Computed values

Q: What does rev-vdW-DF2//r²SCAN+rVV10 give for the etch step (*O)3Si(NH2) + H2O(g) → (*O)2Si(NH2)(OH) + *OH (H2O breaking the Si-O back bond) on (101) α-cristobalite SiO<sub>2</sub> bearing 4.9 NH<sub>2</sub> groups per nm² (cell area 1.63 nm²) (remark: r2SCAN+rVV10 missed its lab check on barriers; the surface is metastable, as it has a lower form)?
A: The E<sub>a</sub> (from the adsorbed state) is 1.57 eV, the transition state energy E<sub>TS</sub> referenced to the free reactants is 1.09 eV and the ΔE‡_rev is 1.17 eV.

Q: What does r²SCAN+rVV10 give for the etch step SOCl2(g) → Cl (on 1 Ga) + SOCl (on 1 P) (SOCl2 breaking its S-Cl bond) on adsorbate-free GaP(110) (1.25 nm² supercell) (remark: not checked against measurements)?
A: The E<sub>a</sub> from the adsorbed state is 0.07 eV, the apparent activation barrier relative to the separated reactants is -0.74 eV, the backward reaction barrier is 1.05 eV and the effective activation energy E<sub>a</sub>,eff (largest uphill climb from any state to a later one) is 0.07 eV.

Task: estimate the r²SCAN+rVV10 result for the reaction SbH* → Sb* + H* (decomposition of an adsorbed fragment; the group's H moves to a surface Ge atom that is bonded to its site) bridging neighbouring atoms of two dimers in one row (Si and Si) on otherwise clean Si<sub>0.5</sub>Ge<sub>0.5</sub>(001)-2×1 with its in-plane lattice constant fixed to that of Si (strain −2.0%) (2.36 nm² supercell) (remark: this method missed its lab check on barriers; one random arrangement of the alloy; the reference surface relaxed to a lower form).
Answer: activation energy 0.60 eV and backward reaction barrier 0.73 eV

Q: What does r²SCAN+rVV10 give for the reaction C3H8(g) → CH(CH3)2* + H* (dissociative adsorption; CH(CH3)2 goes to the Ga atom and H to the N atom) at two top atoms that face each other across a trough (bare Ga and bare N) on unpassivated clean GaN(10-10) surface (1.32 nm² supercell) (remark: this method missed its lab check on barriers)?
A: The E<sub>a</sub> from the adsorbed state is 0.81 eV, the relative energy of the transition state (zero = separated reactants) is 0.31 eV, the backward reaction barrier is 1.41 eV and the maximum uphill energy along the reaction pathway, from any state to any later one is 0.81 eV.

Task: estimate the RPBE//r²SCAN+rVV10 result for the etch step (*F)(*P)(*PF)2InF2 → the surface without it + InF3(g) (InF3 leaving; once the site has reacted with 3 F2) on adsorbate-free InP(110) (1.47 nm² supercell) (remark: not checked against measurements; a lower path may exist; it's only for a move to another site; the saddle may be that of another motion).
Answer: activation energy 0.65 eV and reverse reaction barrier with an intermediate as the initial state 0.70 eV

Task: estimate the r²SCAN+rVV10 result for the reaction Mg-O + NH3 → Mg-NH2 + H-O of one molecule with one Mg-O bond in CaMgSi<sub>2</sub>O<sub>6</sub> glass (one 1.99 Å bond taken as typical, Mg (attacked, 5 O neighbours) and O (leaving, 1 Si, 1 Mg and 1 Ca neighbours at 101° and 114° to the bond)) (remark: barely checked against measurements; a learned potential made the glass; other bonds change too; probably about 0.2 eV too low, to judge by coupled cluster on molecules; the search is unsure in glasses with a metal; includes the molecule's move from another atom, where it may react more easily; the product is barely a minimum).
Answer: activation energy relative to the molecule's lowest-energy state next to the bond 2.01 eV

Q: What does r²SCAN+rVV10 give for the reaction N2H4 → NHNH2* + H* (dissociative adsorption) on clean (110) surface of GaAs (1.35 nm² supercell) (remark: this method missed its lab check on barriers)?
A: The E<sub>a</sub> from the adsorbed state is 1.84 eV, the relative energy of the transition state (zero = separated reactants) is 0.39 eV and the backward reaction barrier is 0.94 eV.

Task: estimate the ωB97M-V//r²SCAN+rVV10 result for the etch step (*N)2(*NH)Si(NH2) + HBr(g) → (*N)2(*NH)SiBr + NH3(g) (HBr replacing NH2) on β-Si<sub>3</sub>N<sub>4</sub>(0001) surface with 6.0 NH<sub>2</sub> and 6.0 NH groups per nm² (1.50 nm² supercell) (remark: r2SCAN+rVV10 missed its lab check on barriers; a higher saddle may lie on the way; the saddle covers only a later part of the step).
Answer: E<sub>a</sub> from the adsorbed state 1.87 eV

Task: estimate the r²SCAN+rVV10 result for the etch step (*Ge)(*GeH)2GeCl + Cl(g) → (*GeH)2GeCl2 + *Ge• (Cl• breaking the Ge-Ge back bond) on Ge(110) with one H on each top Ge atom (1.36 nm² supercell) (remark: this method missed its lab check on barriers; no saddle was found; semilocal DFT tends to lower or remove radicals' barriers).
Answer: activation energy referenced to the starting configuration of the path 0.00 eV

Task: estimate the HSE06-D3(BJ)//r²SCAN+rVV10 result for the reaction O-H* + O-ZrCl3* → (O)2ZrCl2* + HCl (later ligand exchange; following O-H* + ZrCl4 → O-ZrCl3* + HCl; the grafted Zr is bonded to two O and one OH of the surface) on hydroxylated m-HfO<sub>2</sub>(-111) (2.3 terminal OH nm⁻², 2.3 bridging OH nm⁻²) (cell area 1.31 nm²) (remark: r2SCAN+rVV10 missed its lab check on barriers; a lower path may exist).
Answer: activation energy 1.70 eV, reverse barrier height measured from the adsorbed product state 0.17 eV and effective barrier with desorption included (largest climb from any state to a later one along the reaction path) 2.15 eV

Task: estimate the r²SCAN+rVV10 result for the etch step *Al + *OH + HF(g) + H2O(g) → *Al-F + H2O(g) + H2O(g) (HF turning OH into H2O, with H2O as the proton's relay) on hydroxylated α-Al<sub>2</sub>O<sub>3</sub>(1-102) slab with a terminal OH density of 4.1 nm⁻² and a bridging OH density of 4.1 nm⁻² (cell area 1.22 nm²) (remark: not checked against measurements; a higher saddle may lie on the way; the barrier may be largely the molecule's release from another site; the saddle covers only a later part of the step).
Answer: E<sub>a</sub> (from the adsorbed state) 0.92 eV, transition state energy E<sub>TS</sub> referenced to the free reactants -1.92 eV and effective barrier (largest energy rise from an earlier to a later state along the pathway, including desorption) 3.87 eV

Q: What does ωB97M-V//r²SCAN+rVV10 give for the reaction PH2* → PH* + H* (decomposition of an adsorbed fragment; the group's H moves to a surface As atom that is three or more bonds from its site) at two bonded surface atoms (In-PH2 and As-H) on otherwise clean InAs(110) (1.57 nm² cell) (remark: r2SCAN+rVV10 missed its lab check on barriers; the surface rearranged as it relaxed)?
A: The activation energy is 1.91 eV and the backward reaction barrier is 0.53 eV.

Task: estimate the rev-vdW-DF2 on r²SCAN+rVV10 geometries result for the reaction Sr-O + H2 → Sr-H + H-O of one molecule with one Sr-O bond in SrTiO<sub>3</sub> glass (for the bond with the lowest-energy transition state found) (remark: barely checked against measurements; a learned potential made the glass; probably about 0.2 eV too low, to judge by coupled cluster on molecules; the search is unsure in glasses with a metal; reducing the cations instead may be far more favourable; the attacked bond doesn't fully break; includes the molecule's move from another atom, where it may react more easily).
Answer: activation energy relative to the molecule's lowest-energy state next to the bond 0.27 eV

Q: What does HSE06-D3(BJ)//r²SCAN+rVV10 give for the etch step (*Si)2(*SiCl)SnCl → the surface without it + SnCl2(g) (SnCl2 leaving, with its neighbour's Cl; Sn in place of the reacting Si atom) on Si(100)-(2×1), with one Cl on each dimer atom (1.18 nm² cell) (remark: r2SCAN+rVV10 missed its lab check on barriers; a structure isn't fully relaxed; for the first to leave a perfect terrace; the saddle may be that of another motion)?
A: The activation energy is 4.11 eV and the activation energy E<sub>a</sub> of the reverse reaction from an intermediate is 0.42 eV.

Task: estimate the HSE06-D3(BJ)//r²SCAN+rVV10 result for the reaction N2H4(g) + H* → N2H3* + H2(g) (exchange with a surface group; the molecule's H atom bonds to the surface group's H atom, and the rest of the molecule stays on the surface) at a surface Al atom on otherwise clean AlN(10-10) surface (cell area 1.23 nm²) (remark: not checked against measurements; a higher saddle may lie on the way; the barrier may be largely the molecule's release from another site; the saddle covers only a later part of the step; the saddle may be that of another motion).
Answer: activation energy E<sub>a</sub> measured from the adsorbed state 1.63 eV, transition state energy E<sub>TS</sub> referenced to the non-interacting reactants -1.13 eV and effective barrier with desorption included (largest climb from any state to a later one along the reaction path) 1.92 eV

Task: estimate the rev-vdW-DF2 on r²SCAN+rVV10 geometries result for the reaction Ga-O + NH3 → Ga-NH2 + H-O of one molecule with one Ga-O bond in InGaZnO<sub>4</sub> glass (attack at Ga with 4 O nearest neighbors, breaking a typical 1.84 Å bond to O, which has 2 Ga and 1 Zn neighbors and bond angles of 118° and 122° with that bond) (remark: barely checked against measurements; a learned potential made the glass; other bonds change too; probably about 0.2 eV too low, to judge by coupled cluster on molecules; the search is unsure in glasses with a metal; includes the molecule's move from another atom, where it may react more easily; the attacked bond doesn't fully break).
Answer: activation energy relative to the molecule's lowest-energy state next to the bond 1.71 eV